According to DFT-r2SCAN, CsTl4Cl5 (space group R-3m) has a density of 5.39 g/cm³, an energy above competing phases of 29 meV/atom and a cohesive energy of 2.91 eV/atom.